Calculations on an unsupported (001) film with a thickness of 2.95 nm, made of NbAs in No. 109 (asymmetric slab of 20 atomic layers, ordered F adlayer (8.3 atoms/nm²) on the Nb-terminated top surface, 300 K, transport along the higher-conductivity in-plane <100> direction) with PBEsol + non-self-consistent spin-orbit coupling on rescaled r²SCAN geometries (remark: not checked against measurements) yield a ballistic conductance per unit width of 9.00 G₀/nm, a Sharvin conductance per unit cross section G_Sh/A of 0.239 ×10¹⁵ S/m², a specific ballistic conductance (G/A) divided by its bulk value of 5.14 and a relative conductivity σ/σ_bulk (constant-τ approximation, same τ for both) of 4.36. With PBEsol on rescaled r²SCAN geometries, we obtain for an unsupported (001) film with a thickness of 3.12 nm, made of WSi2 in No. 139 (24-atomic-layer slab, both surfaces Si-terminated, unrelaxed spacing of 1.29 Å to the subsurface W layer, T = 300 K, transport along [110]) (remark: not checked against measurements) a ballistic conductance per unit width of 8.73 G₀/nm, a Sharvin conductance per unit cross section G_Sh/A of 0.217 ×10¹⁵ S/m², a specific ballistic conductance (G/A) divided by its bulk value of 1.58 and a relative conductivity σ/σ_bulk (constant-τ approximation, same τ for both) of 1.22.